Calculated properties

compound	space group	case	theory	remark	change in relaxed work of separation per W atom (bulk-to-surface segregation energy, negative if embrittling) [eV]	relative change in relaxed cleavage energy compared with the pristine crystal [%]
Rh	Fm-3m, #225	cleavage along a (111) plane doped with W at Rh sites, Γ_W = 4.0 nm⁻² (1 per 4 primitive 2D cells), cell charge q = 0, cleaved between atomic planes spaced by 2.19 Å	PBEsol on rescaled r2SCAN geometries	the same calculation in r2SCAN missed its lab check; may be of another magnetic state	0.54	7.1